formula	symmetry	system	theory	result
PdSbAs2	#12	antimony-121 Mössbauer spectra	r²SCAN	δ_IS (Sb, rel. to InSb) -2.55 mm/s; nuclear quadrupole coupling constant of antimony -8.59 mm/s; V_zz(Sb) 19.6 ×10²¹ V/m²; EFG asymmetry (Sb) 0.89
Pd8BiSb2	#2	antimony-121 Mössbauer spectra	r²SCAN	δ_IS (Sb, rel. to InSb) 1.83 mm/s; nuclear quadrupole coupling constant of antimony 3.93 mm/s; V_zz(Sb) -8.96 ×10²¹ V/m²; EFG asymmetry (Sb) 0.65
C12H12Cl3N2Sb	#2	antimony-121 Mössbauer spectra	r2SCAN+rVV10	δ_IS (Sb, rel. to InSb) -7.90 mm/s; nuclear quadrupole coupling constant of antimony 7.01 mm/s; V_zz(Sb) -16.0 ×10²¹ V/m²; EFG asymmetry (Sb) 0.48
CsRb2Ag3Sb2	R-3m	121Sb Mössbauer spectrum	r2SCAN+rVV10	δ_IS (Sb, rel. to InSb) 0.90 mm/s; nuclear quadrupole coupling constant of antimony -2.57 mm/s; V_zz(Sb) 5.87 ×10²¹ V/m²; EFG asymmetry (Sb) 0.00
Ce3Sb2N2	#12	antimony-121 Mössbauer spectra	r²SCAN	δ_IS (Sb, rel. to InSb) 0.23 mm/s; nuclear quadrupole coupling constant of antimony -7.23 mm/s; V_zz(Sb) 16.5 ×10²¹ V/m²; EFG asymmetry (Sb) 0.14
TlNpSbO6	#74	antimony-121 Mössbauer spectra	r²SCAN	δ_IS (Sb, rel. to InSb) 8.34 mm/s; nuclear quadrupole coupling constant of antimony 1.27 mm/s; V_zz(Sb) -2.89 ×10²¹ V/m²; EFG asymmetry (Sb) 0.47
ZrSnSb	P4/nmm	121Sb Mössbauer spectrum	r²SCAN	δ_IS (Sb, rel. to InSb) 0.35 mm/s; nuclear quadrupole coupling constant of antimony -2.36 mm/s; V_zz(Sb) 5.38 ×10²¹ V/m²; EFG asymmetry (Sb) 0.00
Zr4SbAs2P	P-6m2	121Sb Mössbauer spectrum	r²SCAN	δ_IS (Sb, rel. to InSb) 1.38 mm/s; nuclear quadrupole coupling constant of antimony 1.36 mm/s; V_zz(Sb) -3.10 ×10²¹ V/m²; EFG asymmetry (Sb) 0.00
cubic Na3SbSe4	#217	antimony-121 Mössbauer spectra	r2SCAN+rVV10	δ_IS (Sb, rel. to InSb) 1.49 mm/s; nuclear quadrupole coupling constant of antimony 0.00 mm/s
Sc6SbAs2S3	#12	antimony-121 Mössbauer spectra	r²SCAN	δ_IS (Sb, rel. to InSb) 1.43 mm/s; nuclear quadrupole coupling constant of antimony -1.14 mm/s; V_zz(Sb) 2.60 ×10²¹ V/m²; EFG asymmetry (Sb) 0.08
Sc6GeSb2Te3	#12	antimony-121 Mössbauer spectra	r²SCAN	δ_IS (Sb, rel. to InSb) 1.51 mm/s; nuclear quadrupole coupling constant of antimony -0.34 mm/s; V_zz(Sb) 0.77 ×10²¹ V/m²; EFG asymmetry (Sb) 0.41
Na2SbF5	#19	antimony-121 Mössbauer spectra	r²SCAN	δ_IS (Sb, rel. to InSb) -5.50 mm/s; nuclear quadrupole coupling constant of antimony 11.64 mm/s; V_zz(Sb) -26.5 ×10²¹ V/m²; EFG asymmetry (Sb) 0.22